Simulation summary

| crystal | space group | method | remark | result | lab value |
|---|---|---|---|---|---|
| monoclinic TaNiO₄ | P2₁/c | r2SCAN+U | the magnetic order is undecided | maximum on-site magnetic moment 1.10 Bohr magnetons; volume magnetization μ_0M 0.00 T; energy gain of the FM state over the most stable alternative spin configuration 0.0 meV per magnetic atom | - |
| AgMnF3 | Pnma | r2SCAN+U | - | maximum on-site magnetic moment 4.26 Bohr magnetons; volume magnetization μ_0M 0.00 T; energy gain of the FM state over the most stable alternative spin configuration -23 meV per magnetic atom | - |
| rhombohedral MoWRa₂O₆ | R3̄m | r2SCAN+U | - | maximum on-site magnetic moment 1.71 Bohr magnetons; volume magnetization μ_0M 0.16 T; energy gain of the FM state over the most stable alternative spin configuration 65 meV per magnetic atom | - |
| orthorhombic FeK₃O₄ | Pnma | r2SCAN meta-GGA | the magnetic order is undecided | maximum on-site magnetic moment 2.05 Bohr magnetons; volume magnetization μ_0M 0.26 T; energy gain of the FM state over the most stable alternative spin configuration 1 meV per magnetic atom | - |
| K2MnAuF8 | C2/m | r2SCAN+U+rVV10 | the magnetic order is undecided | maximum on-site magnetic moment 3.24 Bohr magnetons; volume magnetization μ_0M 0.24 T; energy gain of the FM state over the most stable alternative spin configuration 0.0 meV per magnetic atom | - |
| tetragonal Gd₄GeO₄ | I4/m | r2SCAN meta-GGA | - | maximum on-site magnetic moment 6.84 Bohr magnetons; volume magnetization μ_0M 0.00 T; energy gain of the FM state over the most stable alternative spin configuration -6 meV per magnetic atom | - |
| monoclinic CuRhO₅P | C2/c | r2SCANh | - | maximum on-site magnetic moment 0.72 Bohr magnetons; volume magnetization μ_0M 0.00 T; energy gain of the FM state over the most stable alternative spin configuration -7 meV per magnetic atom | - |
| monoclinic Yb₇Ce₂O₁₀ | P2/m | r2SCAN+U | the magnetic order is undecided | maximum on-site magnetic moment 0.93 Bohr magnetons; volume magnetization μ_0M 0.07 T; absolute value of the spin polarization at E_F 74 %; energy gain of the FM state over the most stable alternative spin configuration 3 meV per magnetic atom | - |
| orthorhombic Ni₇NbTe₃ | Cmcm | r2SCAN+rVV10 | the magnetic order is undecided | maximum on-site magnetic moment 0.55 Bohr magnetons; volume magnetization μ_0M 0.06 T; absolute value of the spin polarization at E_F 7 % | - |
| hexagonal Fe₂As | P6̄2m | DFT (PBE) | - | maximum on-site magnetic moment 2.34 Bohr magnetons; volume magnetization μ_0M 0.96 T; absolute value of the spin polarization at E_F 80 %; energy gain of the FM state over the most stable alternative spin configuration 48 meV per magnetic atom | Fe2As (Cu2Sb type, P4/nmm): ordered moment = 2.05 μB (for Fe, M(II) site) |
| cubic ZnCo | Fd3̄m | r2SCAN meta-GGA | - | maximum on-site magnetic moment 1.82 Bohr magnetons; volume magnetization μ_0M 0.00 T; absolute value of the spin polarization at E_F 0.0 %; energy gain of the FM state over the most stable alternative spin configuration -20 meV per magnetic atom | - |
| cubic Ir₄Cu₃CeO₁₂ | Im3̄ | r2SCAN+U | the magnetic order is undecided | maximum on-site magnetic moment 0.77 Bohr magnetons; volume magnetization μ_0M 0.00 T; absolute value of the spin polarization at E_F 0.0 %; energy gain of the FM state over the most stable alternative spin configuration -2 meV per magnetic atom | - |
| rhombohedral PbInTi₆ | R3̄m | r2SCAN meta-GGA | - | maximum on-site magnetic moment 1.40 Bohr magnetons; volume magnetization μ_0M 0.35 T; absolute value of the spin polarization at E_F 25 %; energy gain of the FM state over the most stable alternative spin configuration 37.8 meV per magnetic atom | - |
| LaFe3 | P63/mmc | DFT (PBE) | - | maximum on-site magnetic moment 2.00 Bohr magnetons; volume magnetization μ_0M 0.80 T; absolute value of the spin polarization at E_F 35 %; energy gain of the FM state over the most stable alternative spin configuration 5 meV per magnetic atom | - |
| BeAuF4 | I4/mcm | r2SCAN+rVV10 | - | maximum on-site magnetic moment 0.56 Bohr magnetons; volume magnetization μ_0M 0.00 T; energy gain of the FM state over the most stable alternative spin configuration -11 meV per magnetic atom | - |
| cubic Pt₂MgU | Fm3̄m | r2SCAN meta-GGA | - | maximum on-site magnetic moment 2.05 Bohr magnetons; volume magnetization μ_0M 0.00 T; absolute value of the spin polarization at E_F 0.0 %; energy gain of the FM state over the most stable alternative spin configuration -53 meV per magnetic atom | - |